DFT results

SiO2/4H-SiC (polar faces), C atom (bonded to 4 Si at 1.86 to 1.91 Å; 3.1 Å from the defect's centre; 3.8 Å into the 4H-SiC from the interface at the Si face (0001) of 4H-SiC) at a C vacancy (charge +2; 6.4 Å into the 4H-SiC from the interface at the Si face (0001) of 4H-SiC) in a stack by HSE06 ΔSCF (remark: atoms' shifts narrowly missed their lab check; one small model of the interface) => core-level C 1s binding-energy shift (relative to the mean line inside the 4H-SiC without the defect) 0.94 eV